amorphous In-Ga-Zn oxide (In:Ga:Zn = 2:1:1), H atom (neighbours In at 1.85 Å (which has 4 O), In at 2.09 Å (5 O); nearest O at 2.94 and 2.97 Å) at an O vacancy holding two H (charge 0; as two H on metals; the missing O was bonded to 4 In; nearest metals In at 1.9 Å, In at 2.4 Å, In at 2.6 Å, In at 3.5 Å and In at 3.6 Å) | HSE06 on r2SCAN geometries (remark: such values missed their lab check, which had only other elements; a learned potential made the glass; includes a lasting rearrangement of the glass) | quadrupole coupling C_Q of ²H 0.054 MHz | field-gradient asymmetry η 0.15
HCOOH on the 2×1 reconstructed Ge(100) surface terminated by one H per dimer atom, coverage 0.78 × 10¹⁴ cm⁻², molecular state | r2SCAN+rVV10 | net Bader charge on the adsorbate -0.05 e | vacuum level shift on adsorption -0.17 eV
tetragonal InLa2Ge2 [P4/mbm, tetragonal], structure optimized with r2SCAN | r2SCAN + Boltzmann transport with a constant mean free path (remark: this method missed its lab check; the mean Hall coefficient's sign depends on the scattering that is assumed; so anisotropic that a polycrystal's value can lie far from the mean) | ordinary weak-field Hall coefficient at 295 K (negative if electron-like) (field along a) -1.81 ×10⁻¹⁰ m³/C | ordinary weak-field Hall coefficient at 295 K (negative if electron-like) (field along c) 7.06 ×10⁻¹⁰ m³/C | ordinary weak-field Hall coefficient at 295 K (negative if electron-like) (averaged over directions) 1.14 ×10⁻¹⁰ m³/C
GaN, complex of hydrogen in an interstitial position and the gallium vacancy, total spin moment of 1 μB in the -1 charge state and 0 μB in the -2 charge state | DFT-r2SCAN | mass-weighted displacement ΔQ between the charge states (-1/-2) 1.46 amu^½ Å | largest displacement of an atom between the charge states (-1/-2) 0.10 Å
bixbyite In2O3, iron at the indium position, 6-coordinate In site, mean In–O bond length 2.19 Å, spin-only moments 4 μB (charge +1) and 5 μB (charge 0) | DD-r2SCAN (remark: such values missed their lab check) | vertical emission energy if radiative (electron capture at charge +1) 1.54 eV | vertical photoionization energy (electron release from charge 0) 3.33 eV
Dy-doped rocksalt AlN with 33.3% of the cation sites substituted, cell and ions relaxed to zero stress, single Al32Dy16N48 SQS cell | DFT-PBEsol (remark: the same calculation in r2SCAN+rVV10 missed its lab check) | energy relative to the wurtzite phase 244.3 meV per formula unit
dissociation of adsorbed CH3CH(CH3)CH3 into adsorbed CH3CH(CH2)CH3 and H on the Al/Ni-terminated NiAl(110) surface | RPBE//rev-vdW-DF2 | energy of the transition state relative to the gas-phase reactant 1.84 eV
amorphous InGaO_x (In/Ga = 1/1), Ga atom (bonded to 4 O; 2.67 Å from the defect) at an O vacancy (charge +2; the missing O was bonded to 1 In and 2 Ga; nearest metals Ga at 1.8 Å, In at 2.3 Å, Ga at 2.7 Å, Ga at 2.8 Å and In at 3.2 Å) | DFT-r2SCAN (remark: not checked against measurements; a learned potential made the glass; includes a lasting rearrangement of the glass; without the cell's charged background, about 0.2 eV higher per unit of positive charge; with the core hole its sign may differ) | initial-state Ga 1s binding-energy shift (relative to its element's mean in the defect-free film) 0.13 eV | initial-state Ga 1s binding-energy shift (relative to the same atom without the defect) 0.31 eV
Lu-substituted Al0.83Sc0.17N in the layered hexagonal phase, kept flat, with Lu at 4.17% cation-site occupancy, cell and ions relaxed to zero stress, single Al38Sc8Lu2N48 SQS cell | DFT-PBEsol (remark: not checked against measurements) | lattice constant a 3.391 Å | lattice constant c 4.252 Å
hydroxylated alpha-phase Al2O3 (0001) with 15.3 × 10¹⁴ bridging OH groups per cm², O atom (in F4HMoO; bonded to H and Mo; accepting 2 H bonds from O) of the adsorbed product of the step O-MoF5* + H2O → O-MoF4(OH)* + HF (earlier: MoF6 binds at O-H and loses F as HF), coverage 0.73 × 10¹⁴ cm⁻² | r2SCAN on r2SCAN+rVV10 geometries (remark: the product may have lower forms) | Bader charge of O (ground state) -1.16 e
TiO2 (amorphous), one Ne atom, single-cell bottleneck in a ring containing 5 titanium and 5 oxygen atoms, center-to-nearest-atom distance 1.34 Å in the pristine glass, closest approach 2.27 Å between Ne and O, evaluated at the transition state | r2SCAN+rVV10 (remark: a learned potential made the glass; bonds of the glass change; the top is approximate, as no saddle converged) | harmonic wavenumber of the guest with the glass held still (highest mode) 350 cm-1 | harmonic wavenumber of the guest with the glass held still (2nd highest mode) 260 cm-1
monoclinic ZrHfO4 [Pc, monoclinic], lanthanum at the hafnium position, polar orthorhombic phase, Hf and Zr in alternate (001) planes, charge 0, spin 1/2, about C1 symmetry, nucleus: Zr with 7 O at 2.05 to 2.23 Å, 3.18 Å from the atom with the most spin | DD-PBE0 on HSE06 geometries (remark: a lower, rearranged state exists; the defect's images may have set the spin's place; the isotropic part lacks core polarization) | axial ⁹¹Zr hyperfine coupling b (A∥ = a + 2b) -0.34 MHz
clean tungsten (110) surface, reaction WCl5 → WCl5* (between the inhibitors) at a full inhibitor layer of butanethiol (bound by BuSH → C4H9* + S* + ½ H2; 2.7 per nm²), lateral cell area: 1.48 nm² | r2SCAN+rVV10 (remark: not checked against measurements; the inhibitors move aside, over an unknown barrier; the top may be a constrained point on the way into the layer) | transition-state energy (relative to the separated reactants) -1.33 eV
AlMe3 adsorbed on Co(0001), with a full layer of H in fcc hollows, coverage 1.19 × 10¹⁴ cm⁻², molecular state | r2SCAN+rVV10 (remark: not checked against measurements; counts from the monomer, though the vapour can be largely dimers) | adsorption energy (negative if bound) -0.59 eV
β-Si3N4(0001) with 6.0 NH2 and 6.0 NH per nm², etch step (*N)2(*NH)SiF + HCOOH(g) → (*N)2SiF(OCHO)···*NH2 (HCOOH adding across the Si-N back bond (to *NH)), 1.50 nm² cell | transition-state theory on ωB97M-V//r2SCAN+rVV10 (remark: r2SCAN+rVV10 missed its lab check on barriers; a lower path may exist) | log10 of the rate of crossing the barrier in s⁻¹ (from the gas at 1 Torr, per free site, 25 °C) -8.6 | log10 of the rate of crossing the barrier in s⁻¹ (from the gas at 1 Torr, per free site, 250 °C) -4.8 | log10 of the rate of crossing the barrier in s⁻¹ (from the gas at 1 Torr, per free site, 600 °C) -2.7 | log10 of the rate constant of crossing the barrier in s⁻¹ (from the adsorbed state, 25 °C) -7.1 | log10 of the rate constant of crossing the barrier in s⁻¹ (from the adsorbed state, 250 °C) 0.9 | log10 of the rate constant of crossing the barrier in s⁻¹ (from the adsorbed state, 600 °C) 5.1
wurtzite AlN with In on 8.33% of the cation sites, with the dopants confined to every second basal plane, stress-free, Al44In4N48 cell, single domain | DFT-PBEsol (remark: not checked against measurements) | elastic constant C11 358 GPa | elastic constant C12 132 GPa | elastic constant C13 105 GPa | elastic constant C33 348 GPa | elastic constant C44 102 GPa
amorphous In-Ga oxide (In:Ga = 1:5), H atom (neighbours Ga at 1.66 Å (which has 3 O), Ga at 1.71 Å (4 O); nearest O at 2.46 and 2.63 Å) at an O vacancy holding one H (charge 0; as H on metal; the missing O was bonded to 3 Ga; nearest metals Ga at 1.8 Å, Ga at 1.9 Å, Ga at 2.2 Å, Ga at 3.3 Å and In at 3.9 Å) | DFT-r2SCAN (remark: a learned potential made the glass; the structure isn't a minimum in HSE06; this form is never the stable one in HSE06) | net s spin on the atom (in its PAW sphere) 0.003 electrons
decomposition of surface-bound SiH3SiH2 to surface-bound SiH3 and SiH2 on silicon-terminated C54-TiSi2(111) | rev-vdW-DF2 | Si-Si distance in the transition state (breaking bond) 2.59 Å | magnitude of the transition state's imaginary frequency (rigid slab) 11 cm-1 | net Bader charge on the adsorbate in the transition state -0.19 e | zero-point correction to the forward barrier -0.02 eV
polar orthorhombic (Pca21) HfO2 with La on 6.25% of the cation sites, Gd on 6.25% of the cation sites and compensating vacancies on 3.12% of the O sites, stress-free, one quasi-random Hf28La2Gd2O62 cell, uniform polarization reversal with the polar and spacer layers swapping roles | DFT-r2SCAN (remark: not checked against measurements; includes an atom's hop to another site) | switching barrier 61.6 meV per formula unit | energy of the reversed state relative to the start, with the dopants left in place 38.0 meV per formula unit | spontaneous polarization (half the charge switched along c) 42.5 μC/cm²
3C-SiC (F-43m) at a substitutional Te doping level of 7.6×10²⁰/cm³ (1.56% of Si sites), periodic neutral impurities, r2SCAN lattice of the undoped host, spin-orbit coupling neglected | LAK on r2SCAN geometries (remark: not checked against measurements) | shift of the valence band edge on doping (aligned at the host's cores) -0.043 eV | spectral weight kept by the valence band edge 98 % | share of the valence band edge on Te 0.2 % | shift of the conduction band edge on doping (aligned at the host's cores) -0.173 eV | spectral weight kept by the conduction band edge 97 % | share of the conduction band edge on Te 9.2 %
Ge(GeH3)F2-H + CH3CO3H reaction (Ge–H oxidation in water, Ge cluster model), oxidation by a one-step mechanism, 1 mol dm⁻³ etchant, 3 explicit water molecules added | PBE0-D3(BJ)/SMD//B3LYP-D4 (remark: this method missed its lab check) | Gibbs energy of the reactant complex relative to the separated reactants (25 °C) 26.5 kJ/mol | Gibbs energy of the transition state relative to the separated reactants (2 Ge-O bonds form, H-O forms, Ge-H breaks, O-O breaks and 2 H transfers, 25 °C) 107.6 kJ/mol | Gibbs energy of the product complex relative to the separated reactants (25 °C) -366.8 kJ/mol
Σ17 (530)[001] symmetric tilt grain boundary in CsCl-type IrAl | PBEsol + Landauer transport (remark: the same calculation in r2SCAN missed its lab check on pure metals' clean boundaries) | specific resistance 8.17 fΩ m² | mean electron reflection probability 72.8 % | Landauer conductance per area 0.08910 ×10¹⁵ S/m²
a-InGaZnO4, O atom (bonded to 1 In, 2 Ga and 1 Zn; 3.61 Å from the defect) at interstitial H (charge -1; as H on metal; nearest metals Zn at 1.7 Å, Ga at 1.7 Å, Ga at 3.1 Å, In at 3.4 Å and In at 3.4 Å) | DFT-r2SCAN (remark: such values missed their lab check; a learned potential made the glass; usually not the lowest form at this charge; includes a lasting rearrangement of the glass; the sign means little, as η is near 1) | quadrupole coupling C_Q of ¹⁷O -0.60 MHz | field-gradient asymmetry η 0.95
the gas-phase dissociation HfCl4(PH3)⁻ → HfCl3(PH3)⁻ + Cl | ωB97M-V//ωB97X-D3(BJ) (remark: not checked against measurements; a ground state's spin is unsure) | dissociation energy at 0 K 5.13 eV
gas-phase adduct of MoCl4 with SiHCl3 preceding the silylation step that forms Mo(SiCl3)Cl3 and HCl, triplet spin state | ωB97M-V//ωB97X-D3(BJ) (remark: not checked against measurements) | enthalpy at 298 K relative to the separated reactants -13.0 kJ/mol
MeSO3H adsorbed on Si(100)-(2×1), with one OH and one H on each dimer, and every OH on the same side of the row, coverage 0.85 × 10¹⁴ cm⁻², molecular state | r2SCAN+rVV10 (remark: at best metastable, as a reacted form is lower in r2SCAN+rVV10) | deformation energy of the surface 0.21 eV | deformation energy of the adsorbate 0.24 eV | interaction energy of the deformed adsorbate and surface -1.40 eV | nonlocal dispersion term of the adsorption energy -0.24 eV
oxygen vacancy near the HfO2/Si(001) interface, 1.0 Å into the amorphous HfO2 from interface 2, the lower (001) face of Si against HfO2, at a site bonded to 1 Hf + 1 Si | HISS (remark: one site in one model; a lower structure may be missing; the same calculation in HSE06 missed its lab check) | effective correlation energy U (charge +1) 0.18 eV
gas-phase dissociative ionization e⁻ + GeH3Ph → GeH3 + Ph⁺ + 2 e⁻ | ωB97M-V//ωB97X-D3(BJ) (remark: not checked against measurements) | thermochemical threshold energy at 0 K 11.79 eV
the reaction TiI4* + H* → TiI3* + HI* on Al-terminated Al3Ti(110) | harmonic transition-state theory on rev-vdW-DF2 (remark: this method missed its lab check on barriers; probably too high; only an estimate, as no saddle converged) | log10 of the forward rate constant in s⁻¹ (200 °C, per site at unit coverages) -3.1 | log10 of the forward rate constant in s⁻¹ (300 °C, per site at unit coverages) 0.2 | log10 of the forward rate constant in s⁻¹ (400 °C, per site at unit coverages) 2.5 | log10 of the backward rate constant in s⁻¹ (300 °C, per site at unit coverages) 10.2
Ba-substituted rutile TiO2 with interstitial hydrogen (8-f.u. supercell, 1 Ba_Ti, 2 H_i), most stable configuration found, fully relaxed cell, monoclinic Cm, parent rutile axes with a ≤ b, monodomain, constant strain, T = 0 K | DFT (LDA) (remark: the same calculation in r2SCAN+rVV10 missed its lab check; the rutile cell is partly reconstructed; undoped rutile TiO2 comes out much too soft) | permittivity between fields of ±1 MV/cm (along b) 34.1 | polarization induced by 1 MV/cm (along b, in the stiffer sense) 2.89 μC/cm² | energy density stored at 1 MV/cm (along b, in the stiffer sense) 1.43 J/cm³ | polarization induced by 1 MV/cm (along b, in the softer sense) 2.96 μC/cm² | energy density stored at 1 MV/cm (along b, in the softer sense) 1.48 J/cm³
(100) boundary between ferroelectric domains with polarizations 180° apart in tetragonal PbTiO3 | LDA on r2SCAN+rVV10 geometries (remark: not checked against measurements) | wall energy 230.1 mJ/m²
aqueous-phase [Pb(NO3)(H2O)4]+, roughly square pyramidal, singlet, ligand bound by 1 O; ligand, in any protonation state: nitrate | ωB97M-V/SMD//B3LYP-D4 with no outer waters | intrinsic atomic orbital charge on Pb 1.39 e | intrinsic atomic orbital charge on the NO3 ligand -0.78 e | mean intrinsic atomic orbital charge per water ligand 0.10 e | intrinsic atomic orbital charge on the most positive H 0.426 e